Calculated properties

transition-state theory on optB88-vdW//r2SCAN+rVV10 predicts that the reaction MeSH → SMe* + H* (by S-H scission, opening one of the surface's Si-O bonds; MeSH = methanethiol) on a-SiO2 with a surface OH coverage of 4.1 per nm² (A = 1.45 nm², P = 10 Pa) (remark: r2SCAN+rVV10 missed its lab check on sticking probabilities; a lower path may exist; one patch of a glass that a learned potential made; the slab has a lower form; with estimated vibrations) has a log10 k_fwd (k_fwd in s⁻¹, adsorbed reactant) at 250 °C of -4.6.

r2SCAN+rVV10 predicts that initially bare diamond(100), with symmetric dimers (2×1), after adsorbing 15.8 O per nm² (1.01 nm² cell) (remark: a rebuilt layer, which a real surface needn't reach; r2SCAN+rVV10's magnetism here may be an artefact; this method missed its lab check on level shifts) has a HOMO level of the slab relative to vacuum of -8.89 eV and an E_CBM − E_vac of the slab of -6.04 eV.

r2SCAN + transition-state theory predicts that interstitial H in a non-crystalline In-Ga-Zn mixed oxide (In:Ga:Zn = 1:4:1 by moles of metal) (independent structural model 1 with 174 atoms) (remark: a learned potential made the glass; the activation energy is too high, to judge by measurements) has an activation energy for defect diffusion (charge +1, 100–400 °C) of 1.19 eV and a log10 of the pre-exponential factor of the diffusion coefficient in cm²/s, q = +1, from 100 to 400 °C of -2.1.

HSE06 on r2SCAN geometries gives a Ga atom (with a share of the trapped electrons; neighbours O at 1.92, 1.99, 2.06 and 2.16 Å; nearest metal Ga at 2.56 Å; 1.7 Å from the defect) at an O vacancy (charge 0; the missing O was bonded to 1 In and 2 Ga; nearest metals Ga at 1.7 Å, Ga at 1.7 Å, In at 2.5 Å, In at 2.9 Å and Ga at 3.2 Å) in amorphous In-Ga oxide (In:Ga = 1:1) (remark: such values missed their lab check; a learned potential made the glass) a ⁷¹Ga quadrupolar coupling constant C_Q of -19.0 MHz and an EFG tensor asymmetry of 0.49.

rev-vdW-DF2 predicts that benzotriazole adsorbed on bare NiAl(110) (non-dissociative adsorption, θ = 1.08 nm⁻²) has a shortest bond from adsorbate N to surface Ni of 1.93 angstrom.

HSE06 on r2SCAN geometries gives an O atom (bonded to 3 In and 1 Zn; 3.92 Å from the defect) at interstitial H (charge -1; as H on metal; nearest metals In at 1.9 Å, In at 2.0 Å, Zn at 3.3 Å, Zn at 3.3 Å and Ga at 3.3 Å) in non-crystalline InGaZnO4 (remark: such values missed their lab check; a learned potential made the glass; usually not the lowest form at this charge) a ¹⁷O NMR quadrupolar coupling parameter C_Q of 3.64 MHz.

transition-state theory on rev-vdW-DF2//r2SCAN+rVV10 gives the reaction MoOCl4 → MoOCl3* + Cl* at a full inhibitor layer of (dimethylamino)trimethylsilane (bound by SiMe3(NMe2) → SiC5H14N* + ½ H2; 2.0 per nm²) on W(110) (clean surface) (A = 1.48 nm², P = 10 Pa) (remark: not checked against measurements; the inhibitors move aside, over an unknown barrier; with estimated vibrations) an Arrhenius E_a of the reaction from the adsorbed state at 400 °C of 0.54 eV, a log10 k_fwd (k_fwd in s⁻¹, adsorbed reactant) at 400 °C of 9.2 and a log10(r_fwd / s⁻¹) per site at 400 °C, reverse reaction neglected of 4.1.

HSE06 (partly with r2SCAN force constants) + T-matrix and Boltzmann transport predicts that Ta on Ge's site in zinc-blende GeSi [F-43m] (ordered model, charge -1, 2 unpaired electrons, no free-carrier scattering, 1e20 defects/cm³, 300 K, relaxation-time approximation) (remark: the same calculation in r2SCAN missed its lab check on dopants that give free carriers; leaves out scattering by the defect's spin or reorientation; from a small supercell, whose images affect the defect strongly; the real, disordered material conducts heat much less well) has a 50% accumulation frequency of the lattice thermal conductivity of 1.3 THz and a mean free path below which phonons carry 50% of the heat of 760 nm.

optB88-vdW//rev-vdW-DF2 predicts that the surface dissociation step TiF4* + * → TiF3* + F* on N/Ti-terminated TiN(100) (remark: the same calculation in rev-vdW-DF2 missed its lab check) has an intrinsic activation energy of the surface step, from the adsorbed reactant of 1.98 eV and a transition-state energy referenced to the vapor-phase reactant of -1.27 eV.

PBEsol + non-self-consistent spin-orbit coupling on rescaled r2SCAN geometries predicts that WC [P-6m2] (remark: not checked against measurements) has a bulk Sharvin conductance per unit area in the [0001] direction at room temperature of 0.239 ×10¹⁵ S/m².

transition-state theory on optB88-vdW//r2SCAN+rVV10 predicts that the reaction C4H10O3P* + H2 → BuPO3H2 + H* at a full inhibitor layer of butylphosphonic acid (bound by BuPO3H2 + OH* → PC4H10O3* + H2O; 5.4 per nm²) on amorphous Al2O3 with 7.2 OH per nm² (1.11 nm² cell, gas at 10 Pa) (remark: r2SCAN+rVV10 missed its lab check on layers' densities and losses; a higher saddle may lie on the way; one patch of a glass that a learned potential made; other bonds change too; the loss may only thin the layer; the reference surface relaxed to a lower form; the slab has a lower form) has a lg(r_net / s⁻¹) per site, competing pathways excluded, T = 150 °C of -21.3, a lg(r_net / s⁻¹) per site, competing pathways excluded, T = 250 °C of -15.3, a lg(r_net / s⁻¹) per site, competing pathways excluded, T = 350 °C of -12.2 and a lg(r_net / s⁻¹) per site, competing pathways excluded, T = 450 °C of -10.1.

r²SCAN gives indium-doped wurtzite GaN (4.17% of cation sites) (0 GPa, Ga46In2N48 quasirandom supercell, single configuration, one polar domain) (remark: the same calculation in r2SCAN+rVV10 missed its lab check) a piezoelectric strain coefficient d33 of 2.6 pm/V, a piezoelectric strain coefficient d31 of -1.4 pm/V, a piezoelectric strain coefficient d15 of -3.1 pm/V and an effective piezoelectric coefficient d33,f of a clamped film along c of 1.93 pm/V.